formula	case	method	remark	solute binding energy at the most stable site relative to a substitutional site in bulk W, negative if bound [eV]
Mo at the W Σ3 (111) symmetric tilt GB with [1-10] tilt axis (bcc)	1 solute atom per 0.70 nm²	GGA-PBEsol	the same calculation in r2SCAN missed its lab check	-0.11